Sc4BiSb2 in I-42d, Mössbauer signal from 121Sb nuclei
functional: DFT-r2SCAN
Sb isomer shift relative to InSb: 1.60 mm/s
Sb quadrupole interaction eQV_zz: -1.78 mm/s
electric field gradient Vzz at Sb: 4.05 ×10²¹ V/m²
asymmetry parameter η of the Sb EFG tensor: 0.53

Zr5SnSb3 in P63/mcm, Mössbauer signal from 121Sb nuclei
functional: DFT-r2SCAN
Sb isomer shift relative to InSb: 1.85 mm/s
Sb quadrupole interaction eQV_zz: -0.89 mm/s
electric field gradient Vzz at Sb: 2.04 ×10²¹ V/m²
asymmetry parameter η of the Sb EFG tensor: 0.12